Simulation summary

According to diffusion Monte Carlo on cohesion (with LDA's fixed nodes, against r2SCAN), SrI2 (Pbca, No. 61) has a correction by diffusion Monte Carlo to the cohesive energy of 0.08 eV per atom.
According to diffusion Monte Carlo on cohesion (with LDA's fixed nodes, against r2SCAN+rVV10), B2As (C2/m, No. 12) has a correction by diffusion Monte Carlo to the cohesive energy of -0.22 eV per atom.
According to diffusion Monte Carlo on cohesion (with LDA's fixed nodes, against r2SCAN), CaAlIO6 (P312) has a correction by diffusion Monte Carlo to the cohesive energy of -0.09 eV per atom.
According to diffusion Monte Carlo on cohesion (with LDA's fixed nodes, against r2SCAN), Al4Si4C7 (R-3m, No. 166) has a correction by diffusion Monte Carlo to the cohesive energy of 0.05 eV per atom.
At the diffusion Monte Carlo on cohesion (with LDA's fixed nodes, against r2SCAN) level, SrMgF4 (Cmc21, No. 36) shows a correction by diffusion Monte Carlo to the cohesive energy of -0.03 eV per atom.
At the diffusion Monte Carlo on cohesion (with LDA's fixed nodes, against r2SCAN) level, Al3BC3 (P63/mmc, No. 194) shows a correction by diffusion Monte Carlo to the cohesive energy of -0.04 eV per atom.
According to diffusion Monte Carlo on cohesion (with LDA's fixed nodes, against r2SCAN), LiBe3BO5 (Pmn21, No. 31) has a correction by diffusion Monte Carlo to the cohesive energy of -0.11 eV per atom.
At the diffusion Monte Carlo on cohesion (with LDA's fixed nodes, against r2SCAN) level, BaAl(BO3)F2 (P63/m, No. 176) shows a correction by diffusion Monte Carlo to the cohesive energy of -0.06 eV per atom.